DFT results

| Crystal | Space group | System | Method | Remark | Result |
|---|---|---|---|---|---|
| anatase (O<sub>2</sub>Ti) | - | N interstitial migration, path: the lowest for long-range travel within one plane, charge -1 | DFT-r2SCAN | not checked against measurements | migration energy E<sub>m</sub> at ΔV/V<sub>0</sub> = -1.5% (hydrostatic) 2.033 eV; migration energy E<sub>m</sub> at ΔV/V<sub>0</sub> = +1.5% (hydrostatic) 2.048 eV; migration energy at -2% biaxial strain in the (001) plane 1.966 eV; activation energy for migration in the most favorable orientation, uniaxially stressed along [100] to -1% strain 2.009 eV; activation energy for migration in the most favorable orientation, uniaxially stressed along [100] to +1% strain 2.030 eV |
| cubic O<sub>3</sub>Sc<sub>2</sub> | Ia-3 | Co interstitial migration, path: the lowest for long-range travel, charge +1 | DFT-r2SCAN | a rival form or path lies close; the supercell may bias an open shell's anisotropy; not checked against measurements | migration energy E<sub>m</sub> at ΔV/V<sub>0</sub> = -1.5% (hydrostatic) 1.581 eV; migration energy E<sub>m</sub> at ΔV/V<sub>0</sub> = +1.5% (hydrostatic) 1.439 eV; migration energy at -2% biaxial strain in the (001) plane for the most favorable orientation 1.519 eV; migration energy at +2% biaxial strain in the (001) plane for the most favorable orientation 1.296 eV; activation energy for migration in the most favorable orientation, uniaxially stressed along [110] to -1% strain 1.453 eV; activation energy for migration in the most favorable orientation, uniaxially stressed along [110] to +1% strain 1.453 eV |
| zinc blende SZn | F-43m | diffusion of the Be<sub>Zn</sub>-V<sub>Zn</sub> complex, path: the lowest for long-range travel, charge -2 | DFT-r2SCAN | not checked against measurements | migration energy E<sub>m</sub> at ΔV/V<sub>0</sub> = -1.5% (hydrostatic) 1.691 eV; migration energy E<sub>m</sub> at ΔV/V<sub>0</sub> = +1.5% (hydrostatic) 1.613 eV; migration energy at -2% biaxial strain in the (001) plane for the most favorable orientation 1.609 eV; migration energy at +2% biaxial strain in the (001) plane for the most favorable orientation 1.542 eV; activation energy for migration in the most favorable orientation, uniaxially stressed along [110] to -1% strain 1.633 eV; activation energy for migration in the most favorable orientation, uniaxially stressed along [110] to +1% strain 1.616 eV |
| zinc blende GaP | - | Ti interstitial migration, path: the lowest for long-range travel, charge +1 | DFT-r2SCAN | not checked against measurements | migration energy E<sub>m</sub> at ΔV/V<sub>0</sub> = -1.5% (hydrostatic) 1.853 eV; migration energy E<sub>m</sub> at ΔV/V<sub>0</sub> = +1.5% (hydrostatic) 1.685 eV; migration energy at -2% biaxial strain in the (001) plane for the most favorable orientation 1.870 eV; migration energy at +2% biaxial strain in the (001) plane for the most favorable orientation 1.596 eV; activation energy for migration in the most favorable orientation, uniaxially stressed along [110] to -1% strain 1.761 eV; activation energy for migration in the most favorable orientation, uniaxially stressed along [110] to +1% strain 1.705 eV |
| α-Al2O3 | R-3c | Au migration by the interstitial mechanism, path: the lowest for long-range travel, charge +1 | DFT-r2SCAN | not checked against measurements | migration energy E<sub>m</sub> at ΔV/V<sub>0</sub> = -1.5% (hydrostatic) 1.239 eV; migration energy E<sub>m</sub> at ΔV/V<sub>0</sub> = +1.5% (hydrostatic) 1.244 eV; migration energy at -2% biaxial strain in the (001) plane 1.235 eV; migration energy at +2% biaxial strain in the (001) plane 1.133 eV; activation energy for migration in the most favorable orientation, uniaxially stressed along [100] to -1% strain 1.146 eV; activation energy for migration in the most favorable orientation, uniaxially stressed along [100] to +1% strain 1.184 eV |
| fcc Pt | - | diffusion of the Ge<sub>Pt</sub>-V<sub>Pt</sub> complex, path: the lowest for long-range travel | DFT-PBEsol | this method missed its lab check | migration energy E<sub>m</sub> at ΔV/V<sub>0</sub> = -1.5% (hydrostatic) 1.025 eV; migration energy E<sub>m</sub> at ΔV/V<sub>0</sub> = +1.5% (hydrostatic) 0.900 eV; migration energy at -2% biaxial strain in the (111) plane for the most favorable orientation 0.949 eV; migration energy at +2% biaxial strain in the (111) plane for the most favorable orientation 0.879 eV; activation energy for migration in the most favorable orientation, uniaxially stressed along [100] to -1% strain 0.947 eV; activation energy for migration in the most favorable orientation, uniaxially stressed along [100] to +1% strain 0.904 eV |
| 3C-CSi | - | S interstitial migration, path: the lowest for long-range travel, charge +2 | DFT-r2SCAN | a rival form or path lies close; not checked against measurements | migration energy E<sub>m</sub> at ΔV/V<sub>0</sub> = -1.5% (hydrostatic) 2.426 eV; migration energy E<sub>m</sub> at ΔV/V<sub>0</sub> = +1.5% (hydrostatic) 2.543 eV; migration energy at -2% biaxial strain in the (001) plane for the most favorable orientation 2.210 eV; migration energy at +2% biaxial strain in the (001) plane for the most favorable orientation 2.399 eV; activation energy for migration in the most favorable orientation, uniaxially stressed along [110] to -1% strain 2.464 eV; activation energy for migration in the most favorable orientation, uniaxially stressed along [110] to +1% strain 2.497 eV |